bixbyite diindium trioxide (space group Ia-3), W replacing In adjacent to interstitial O, charge +3, on the In site with 6 O at 2.13 to 2.23 Å, atom: In with 6 O at 2.08 to 2.39 Å, 3.4 Å from the defect by DFT-r2SCAN → Bader charge of In (ground state) 1.93 e, change in the Bader charge of In (from the perfect crystal) 0.00 e